| Crystal | Symmetry | System | Method | Remark | Result |
|---|---|---|---|---|---|
| niobium subnitride | P-31m | Ni_{Nb} center, rich limits set by the pure elements or spontaneous vacancies, ignoring other compounds | RPBE on r2SCAN geometries | not checked against measurements | Ni impurity formation energy in the Nb-rich limit, referenced to bulk Ni 2.18 eV; Ni impurity formation energy in the N-rich limit, referenced to bulk Ni 0.97 eV |
| borophosphosilicate glass with three B and two P to 14 Si (modelled as Si28B6P4O75) | - | one CO2 molecule, at one cell's lowest site, centred 2.8 Å from the nearest atom of the undisturbed glass, closest contact O to O 2.78 Å | r2SCAN on r2SCAN+rVV10 geometries | not checked against measurements; the glass is a bond-switching model | dissolution energy (referenced to the free gas, negative if favorable) -0.10 eV |